At the HSE06 hybrid DFT level, Se on Si's site next to Te on Si's site in diamond cubic Si (space group Fd-3m) (charge +1, spin 1/2, about C3v symmetry, nucleus: Te with 3 Si at 2.57 Å, part of the defect, 4.08 Å from the atom with the most spin) (remark: probably depends on the cell's size; sensitive to the k-mesh; the isotropic part lacks core polarization; in a test radical the isotropic part was over 25% off the all-electron value) shows a smallest-magnitude principal value of the ¹²⁵Te hyperfine tensor of -462 MHz, a ¹²⁵Te Ayy (principal hyperfine value intermediate in magnitude) of -462 MHz and a largest-magnitude principal value of the ¹²⁵Te hyperfine tensor of -479 MHz.